Computed values

[r2SCAN meta-GGA] BaCdAl2Si (#44): enthalpy of formation = -0.3 eV per atom
[DFT-LDA] CaZn2GaSi (#107): atomic volume = 17 Å³ per atom
[PET-MAD-S 1.6 (machine-learned potential)] In6P3As2Sb (#156): atomic volume = 28 Å³ per atom
[r2SCAN meta-GGA] GeSi3 (Cc), -3% uniaxial strain along [100]: average DOS within approximately ±0.2 eV of the Fermi level = 0.090 states/eV per atom, elastic strain energy = 8.996 meV per atom, axial stress under uniaxial loading (tensile positive) = -5.061 GPa
[M08-HX] CdZn3SeTe3 (#38), ε_biax = -0.5% in the (010) plane: calculated minimum direct band gap = 4.292 eV
[HSE06 hybrid DFT] InZn (#12): atomic volume = 21 Å³ per atom
[DFT (PBEsol)] Lu2OSeF2 (#166), ε_biax = +1% in the (11-20) plane: min. optical phonon freq. at Γ (imag. as negative) = 50.54 cm-1, average high-frequency dielectric constant = 5.108, long-wavelength index of refraction (isotropic average) = 2.260
[DFT (PBEsol)] Mn2CoMoO6 (R3): min. optical phonon freq. at Γ (imag. as negative) = 170.3 cm-1
[DFT (PBEsol)] Hf3IrAl3Si2 (#189): enthalpy of formation = -0.7 eV per atom
[AM05] Li4HF3 (#221): static relative permittivity = 10
[r2SCAN meta-GGA] TiRuC (Pmn21): calculated Eg = 0.0 eV
[r2SCAN meta-GGA] CaCu2Sn2 (#12): minimum first-shell distance around Ca = 3.103 Å, longest Ca–X distance (X = first-shell neighbor) = 3.820 Å